Relaxed structures from a DFT study of the reaction OH* + H2S → SH* + H2O (surface group's replacement) on hydroxylated hexagonal La2O3(0001), with 10.0 OH per nm²

They can include metastable forms and reference structures, such as a clean host or a free molecule. Learned potentials proposed many of the starting structures, and made any amorphous part.

A slab (H14La36O60S), relaxed in r2SCAN+rVV10 with the first 45 atoms held:
111
Lattice="11.7859 0 0 -5.893 10.2069 0 0 0 27.5" pbc="T T F"
O 1.963 1.134 6
O 5.891 1.134 6
O 9.82 1.134 6
O -0.001 4.536 6
O 3.927 4.536 6
O 7.856 4.536 6
O -1.966 7.938 6
O 1.963 7.938 6
O 5.891 7.938 6
La -0.001 2.267 6.603
La 3.928 2.267 6.603
La 7.856 2.267 6.603
La -1.965 5.67 6.603
La 1.963 5.67 6.603
La 5.892 5.67 6.603
La -3.93 9.072 6.603
La -0.001 9.072 6.603
La 3.928 9.072 6.603
O 3.926 0 8.106
O 7.855 0 8.106
O 11.784 0 8.106
O 1.962 3.402 8.106
O 5.891 3.402 8.106
O 9.82 3.402 8.106
O -0.002 6.805 8.106
O 3.926 6.805 8.106
O 7.855 6.805 8.106
La 1.96 1.131 9.585
La 5.888 1.131 9.585
La 9.817 1.131 9.585
La -0.005 4.533 9.585
La 3.924 4.533 9.585
La 7.853 4.533 9.585
La -1.969 7.936 9.585
La 1.96 7.936 9.585
La 5.888 7.936 9.585
O -0.004 2.265 10.241
O 3.924 2.265 10.241
O 7.853 2.265 10.241
O -1.968 5.668 10.241
O 1.96 5.668 10.241
O 5.889 5.668 10.241
O -3.933 9.07 10.241
O -0.004 9.07 10.241
O 3.924 9.07 10.241
O 5.879 1.047 12.012
O 1.894 1.157 12.039
O 9.891 1.187 12.049
O 5.884 7.936 11.964
O 3.972 4.572 12.107
O 7.777 4.574 12.074
O -1.914 7.871 12.121
O 1.945 7.902 12.131
O -0.002 4.565 12.264
La 3.907 2.216 12.678
La 7.845 2.224 12.683
La 5.888 5.784 12.74
La -3.954 9.069 12.741
La -0.001 9.069 12.656
La 3.985 9.117 12.741
La 0.007 2.254 12.79
La -2.074 5.627 12.765
La 2.045 5.64 12.764
O 5.845 2.777 14.213
O 2.489 3.172 14.331
O -4.046 7.125 14.294
O 4.045 7.32 14.327
O 6.055 9.873 14.253
O 3.645 0.116 14.393
O 8.14 0.25 14.388
O 9.133 3.275 14.359
H 5.87 3.655 14.673
O 0.056 8.646 14.985
O -1.676 5.838 15.146
O 5.83 5.186 15.242
O 1.758 5.784 15.161
O -0.119 2.374 15.32
La 5.889 0.76 15.738
La 1.902 1.259 15.675
La 5.901 7.838 15.74
La 9.619 1.429 15.847
La 3.686 4.54 15.908
La 8.043 4.721 15.851
La -1.986 8.005 15.919
La 2.12 7.99 15.889
La 0.002 4.628 16.184
O 4.104 2.165 16.678
O 7.363 2.486 16.77
O 4.351 9.464 16.788
O -4.065 9.403 16.895
O 3.915 6.624 17.238
O -3.853 6.717 17.315
O 0.086 6.881 17.287
O 1.831 3.527 17.414
O -1.92 3.611 17.39
O 1.689 9.924 17.399
H 7.536 2.077 17.626
H 4.026 2.22 17.634
H 3.845 9.407 17.608
O -1.097 9.638 17.562
H -4.048 8.835 17.672
H -1.866 10.066 17.948
H 0.94 9.761 17.991
H -0.041 7.38 18.1
H 7.893 6.472 18.244
H 3.838 6.784 18.182
H 9.589 3.586 18.309
H 1.946 3.422 18.361
S 5.747 4.341 18.679
H 5.947 3.206 19.369
H 5.221 4.971 19.746

A slab (H14La36O60S), relaxed in r2SCAN+rVV10 with the first 45 atoms held:
111
Lattice="11.7859 0 0 -5.893 10.2069 0 0 0 27.5" pbc="T T F"
O 1.963 1.134 6
O 5.891 1.134 6
O 9.82 1.134 6
O -0.001 4.536 6
O 3.927 4.536 6
O 7.856 4.536 6
O -1.966 7.938 6
O 1.963 7.938 6
O 5.891 7.938 6
La -0.001 2.267 6.603
La 3.928 2.267 6.603
La 7.856 2.267 6.603
La -1.965 5.67 6.603
La 1.963 5.67 6.603
La 5.892 5.67 6.603
La -3.93 9.072 6.603
La -0.001 9.072 6.603
La 3.928 9.072 6.603
O 3.926 0 8.106
O 7.855 0 8.106
O 11.784 0 8.106
O 1.962 3.402 8.106
O 5.891 3.402 8.106
O 9.82 3.402 8.106
O -0.002 6.805 8.106
O 3.926 6.805 8.106
O 7.855 6.805 8.106
La 1.96 1.131 9.585
La 5.888 1.131 9.585
La 9.817 1.131 9.585
La -0.005 4.533 9.585
La 3.924 4.533 9.585
La 7.853 4.533 9.585
La -1.969 7.936 9.585
La 1.96 7.936 9.585
La 5.888 7.936 9.585
O -0.004 2.265 10.241
O 3.924 2.265 10.241
O 7.853 2.265 10.241
O -1.968 5.668 10.241
O 1.96 5.668 10.241
O 5.889 5.668 10.241
O -3.933 9.07 10.241
O -0.004 9.07 10.241
O 3.924 9.07 10.241
O 5.877 1.045 12.011
O 1.893 1.161 12.038
O 9.889 1.178 12.047
O 5.882 7.942 11.96
O 3.973 4.567 12.108
O 7.776 4.569 12.079
O -1.905 7.876 12.117
O 1.947 7.909 12.134
O -0.005 4.562 12.265
La 3.905 2.214 12.676
La 7.85 2.22 12.688
La 2.043 5.643 12.75
La 5.889 5.79 12.739
La -3.954 9.069 12.74
La 0.002 9.071 12.665
La 3.992 9.112 12.748
La -0.002 2.25 12.794
La -2.076 5.634 12.754
O 5.84 2.758 14.22
O 2.464 3.176 14.319
O 9.169 3.262 14.348
O -4.04 7.123 14.271
O 4.052 7.309 14.325
O 6.085 9.868 14.257
O 3.634 0.108 14.418
O 8.132 0.255 14.408
H 5.872 3.641 14.671
O 0.045 8.66 15.007
O 1.751 5.798 15.135
O -1.663 5.866 15.128
O 5.829 5.177 15.215
O -0.126 2.349 15.332
La 1.892 1.259 15.668
La 5.9 0.77 15.767
La 8.049 4.728 15.821
La 5.92 7.818 15.76
La 9.601 1.431 15.886
La 3.679 4.554 15.865
La -2.004 8.006 15.92
La 2.122 7.99 15.892
La 0.001 4.613 16.133
O 4.117 2.197 16.72
O 7.376 2.519 16.741
O 4.369 9.453 16.775
O -4.059 9.402 16.919
O 3.896 6.603 17.222
O 7.853 6.632 17.255
O 0.07 6.875 17.28
O -1.905 3.64 17.386
O 1.848 3.562 17.403
O 1.694 9.933 17.376
H 3.906 9.371 17.617
O -1.155 9.689 17.629
H 3.934 2.292 17.659
H 7.472 2.276 17.668
H 3.99 0.058 17.824
H -4.042 9.062 17.819
H 1.028 9.808 18.064
H 3.927 6.677 18.179
H -3.795 6.851 18.185
H 0.116 7.184 18.189
H 9.625 3.649 18.312
H 1.848 3.51 18.362
H -1.56 8.659 18.9
H -1.7 6.709 19.25
S -2.094 7.817 19.9

A slab (H14La36O60S), relaxed in r2SCAN+rVV10 with the first 45 atoms held:
111
Lattice="11.7859 0 0 -5.893 10.2069 0 0 0 27.5" pbc="T T F"
O 1.963 1.134 6
O 5.892 1.134 6
O 9.82 1.134 6
O -0.001 4.536 6
O 3.927 4.536 6
O 7.856 4.536 6
O -1.966 7.938 6
O 1.963 7.938 6
O 5.892 7.938 6
La -0.001 2.267 6.603
La 3.928 2.267 6.603
La 7.856 2.267 6.603
La -1.965 5.67 6.603
La 1.963 5.67 6.603
La 5.892 5.67 6.603
La -3.93 9.072 6.603
La -0.001 9.072 6.603
La 3.928 9.072 6.603
O 3.926 0 8.106
O 7.855 0 8.106
O 11.784 0 8.106
O 1.962 3.402 8.106
O 5.891 3.402 8.106
O 9.82 3.402 8.106
O -0.002 6.805 8.106
O 3.926 6.805 8.106
O 7.855 6.805 8.106
La 1.96 1.131 9.585
La 5.888 1.131 9.585
La 9.817 1.131 9.585
La -0.005 4.533 9.585
La 3.924 4.533 9.585
La 7.853 4.533 9.585
La -1.969 7.936 9.585
La 1.96 7.936 9.585
La 5.888 7.936 9.585
O -0.004 2.265 10.241
O 3.924 2.265 10.241
O 7.853 2.265 10.241
O -1.968 5.668 10.241
O 1.96 5.668 10.241
O 5.889 5.668 10.241
O -3.933 9.07 10.241
O -0.004 9.07 10.241
O 3.924 9.07 10.241
O 5.89 1.033 12.026
O 1.886 1.165 12.04
O 9.879 1.168 12.045
O 5.898 7.942 11.954
O 3.989 4.566 12.081
O 7.803 4.573 12.086
O -1.935 7.9 12.136
O 1.914 7.895 12.111
O -0.007 4.57 12.273
La 3.907 2.22 12.663
La 7.865 2.226 12.672
La 5.883 5.788 12.727
La 0.001 9.057 12.671
La -0.005 2.249 12.794
La -2.06 5.64 12.763
La 2.064 5.65 12.753
La -3.995 9.098 12.752
La 3.968 9.079 12.752
O 5.872 2.794 14.18
O 4.065 7.12 14.217
O 5.807 9.864 14.227
O 2.519 3.229 14.306
O 9.249 3.223 14.334
O -4.02 7.288 14.347
O 3.663 0.239 14.422
O 8.1 0.21 14.423
H 5.929 3.678 14.64
O 1.701 5.868 15.137
O -0.004 8.672 15.061
O 5.969 5.169 15.195
O -1.713 5.83 15.158
O 0.028 2.346 15.318
La 5.879 0.811 15.652
La 9.78 1.324 15.745
La 5.858 7.806 15.749
La 2.069 1.4 15.803
La 3.75 4.666 15.777
La 8.108 4.611 15.896
La -2.095 7.995 15.93
La 2.014 7.945 16.037
La 0.014 4.61 16.137
O 7.551 2.301 16.697
O 4.311 2.396 16.698
O -4.278 9.432 16.831
O 4.081 9.365 16.828
O 4.042 6.539 17.149
O 1.905 3.577 17.343
O 7.917 6.636 17.279
O 0.043 6.856 17.308
O -1.823 3.526 17.371
O -1.381 9.77 17.506
H 7.572 2.041 17.624
H 4.243 2.39 17.658
H -4.172 9.129 17.737
H 3.918 9.081 17.744
O 1.125 9.871 17.759
H 0.146 9.697 17.929
H 3.802 6.844 18.05
H 7.857 6.62 18.239
H -1.905 10.186 18.192
H 9.788 3.419 18.309
H 2.072 3.694 18.283
H 0.09 7.053 18.25
H 1.626 9.355 18.475
S 2.55 7.905 19.515
H 3.405 8.739 20.13

A slab (H12La36O59S), relaxed in r2SCAN+rVV10 with the first 45 atoms held:
108
Lattice="11.7859 0 0 -5.893 10.2069 0 0 0 27.5" pbc="T T F"
O 1.963 1.134 6
O 5.891 1.134 6
O 9.82 1.134 6
O -0.001 4.536 6
O 3.927 4.536 6
O 7.856 4.536 6
O -1.966 7.938 6
O 1.963 7.938 6
O 5.891 7.938 6
La -0.001 2.267 6.603
La 3.928 2.267 6.603
La 7.856 2.267 6.603
La -1.965 5.67 6.603
La 1.963 5.67 6.603
La 5.892 5.67 6.603
La -3.93 9.072 6.603
La -0.001 9.072 6.603
La 3.928 9.072 6.603
O 3.926 0 8.106
O 7.855 0 8.106
O 11.784 0 8.106
O 1.962 3.402 8.106
O 5.891 3.402 8.106
O 9.82 3.402 8.106
O -0.002 6.805 8.106
O 3.926 6.805 8.106
O 7.855 6.805 8.106
La 1.96 1.131 9.585
La 5.888 1.131 9.585
La 9.817 1.131 9.585
La -0.005 4.533 9.585
La 3.924 4.533 9.585
La 7.853 4.533 9.585
La -1.969 7.936 9.585
La 1.96 7.936 9.585
La 5.888 7.936 9.585
O -0.004 2.265 10.241
O 3.924 2.265 10.241
O 7.853 2.265 10.241
O -1.968 5.668 10.241
O 1.96 5.668 10.241
O 5.889 5.668 10.241
O -3.933 9.07 10.241
O -0.004 9.07 10.241
O 3.924 9.07 10.241
O 5.88 1.046 12.016
O 1.897 1.164 12.043
O 9.888 1.175 12.039
O 5.885 7.929 11.96
O 3.976 4.57 12.1
O 7.782 4.576 12.08
O -1.913 7.887 12.129
O 1.929 7.905 12.134
O -0.001 4.557 12.258
La 3.907 2.22 12.676
La 7.861 2.223 12.678
La -2.059 5.631 12.741
La 5.886 5.78 12.729
La -3.975 9.084 12.747
La 0 9.074 12.667
La -0.006 2.238 12.81
La 2.043 5.642 12.755
La 3.991 9.11 12.751
O 5.872 2.79 14.193
O 5.991 9.866 14.191
O 2.493 3.206 14.323
O 9.207 3.26 14.333
O -4.028 7.156 14.307
O 4.016 7.28 14.324
O 3.647 0.161 14.437
O 8.111 0.27 14.397
H 5.872 3.66 14.671
O 0.018 8.707 15.043
O 1.711 5.821 15.137
O -1.666 5.872 15.111
O 5.837 5.2 15.222
O -0.086 2.346 15.343
La 5.914 0.815 15.727
La 1.958 1.331 15.735
La 5.892 7.818 15.747
La 8.057 4.725 15.797
La 9.624 1.42 15.868
La 3.676 4.609 15.863
La -2.043 7.996 15.892
La 2.086 8 15.907
La -0.012 4.622 16.154
O 4.191 2.302 16.677
O 7.385 2.54 16.716
O -4.14 9.36 16.781
O 4.377 9.452 16.772
O 3.872 6.624 17.248
O 7.93 6.617 17.285
O 0.057 6.894 17.27
O 1.743 9.996 17.34
O 1.824 3.543 17.377
O -1.913 3.615 17.372
H 4.203 2.126 17.624
H 7.493 2.295 17.641
H 3.879 9.386 17.595
H -3.974 9.121 17.698
H -3.762 6.709 18.237
H 3.884 6.711 18.204
H -0.068 7.201 18.174
H 1.218 9.996 18.15
H 2.03 3.455 18.311
H 9.629 3.64 18.3
S -1.219 9.688 18.34
H 3.595 0.185 18.723
